Calculated properties

With LAK on r²SCAN geometries, we obtain for an In atom (neighbours O at 2.07, 2.10, 2.12, 2.15 and 2.29 Å; nearest metal In at 3.21 Å; 3.31 Å from the defect) at an O vacancy holding one H (charge 0; as H on metal; the missing O was bonded to 2 In, 1 Ga and 1 Zn; nearest metals In at 2.0 Å, In at 2.0 Å, In at 2.6 Å, In at 3.3 Å and Ga at 3.5 Å) in amorphous 5:1:3 indium-gallium-zinc oxide (remark: not checked against measurements; a learned potential made the glass; the structure isn't a minimum in HSE06; it may ionize in a larger cell; the isotropic part lacks core polarization; this form is never the stable one in HSE06) a ¹¹⁵In isotropic hyperfine coupling constant of 132 MHz, a ¹¹⁵In hyperfine interaction along the principal axis of weakest coupling of 130 MHz, an intermediate-magnitude principal value of the ¹¹⁵In hyperfine tensor of 131 MHz and a strongest principal hyperfine coupling to the indium-115 nucleus of 134 MHz.
With r²SCAN, we obtain for an O atom (bonded to 2 In and 1 Ga; 3.68 Å from the defect) at an O vacancy (charge +2; the missing O was bonded to 1 In and 2 Ga; nearest metals In at 2.1 Å, Ga at 2.3 Å, Ga at 2.5 Å, Ga at 2.6 Å and Ga at 3.5 Å) in amorphous 2:3:1 indium-gallium-zinc oxide (remark: not checked against measurements; a learned potential made the glass; without the cell's charged background, about 0.2 eV higher per unit of positive charge; with the core hole its sign may differ) an initial-state contribution to the O 1s binding energy shift from the average over O atoms in the defect-free film of 0.13 eV and an initial-state O 1s core-level binding energy shift relative to the same atom in the defect-free structure of -0.11 eV.
Calculations on the etch step SF6(g) → 2 F (each on 2 Cu) + SF4 (on 1 Cu), where the SF4 is held only through its F, with no bond from its S to the surface (SF6 breaking its S-F bond) on clean Cu(100) slab (1.01 nm² cell) with r²SCAN+rVV10 (remark: a structure isn't fully relaxed) yield a zero-point correction to the activation barrier from the adsorbed state of -0.15 eV and a ZPE correction to the transition-state energy (vs. separated reactants) of -0.15 eV.
Calculations on tetragonal (P42/nmc) Hf0.5Zr0.5O2 co-doped with La on 6.25% and Al on 6.25% of the cation sites, with compensating vacancies on 3.12% of the O sites (stress-free, one quasi-random Hf14Zr14La2Al2O62 cell) with r²SCAN+rVV10 (remark: the tetragonal cell is distorted, and is tetragonal only on average) yield a unit-cell volume per cation site of 33.72 Å³.
With r²SCAN-D4//ωB97X-D3(BJ), we obtain for the gas-phase dissociative ionization e⁻ + Ag(Me-amd) → Ag⁺ + Me-amd + 2 e⁻ (Me-amd: N,N'-dimethylacetamidinato) (remark: not checked against measurements) a reaction threshold energy from thermochemistry at 0 K of 9.57 eV.
Calculations on the aqueous conversion of [ZrF3(H2O)5]⁺ (distorted square antiprismatic, singlet) to [ZrF3(H2O)4]⁺ (capped trigonal prismatic, singlet) (balanced by liquid water) with r²SCAN-D4/SMD//B3LYP-D4 with no outer waters (remark: not checked against measurements) yield a standard Gibbs free energy change at 25 °C of -7.5 kJ/mol.
With PBE0-D3(BJ)//ωB97X-D3(BJ), we obtain for dissociative electron ionisation of an isolated SiF3(SH) molecule into SiF3⁺, neutral SH and 2 outgoing electrons (remark: not checked against measurements) a reaction threshold energy from thermochemistry at 0 K of 13.27 eV.
Calculations on bond scission in SiHCl* yielding SiH* + Cl* on Si-terminated TiSi(210) (axes chosen so that b < c < a) with r²SCAN+rVV10//rev-vdW-DF2 (remark: the same calculation in rev-vdW-DF2 missed its lab check) yield an Ea from the adsorbed reactant of 0.15 eV.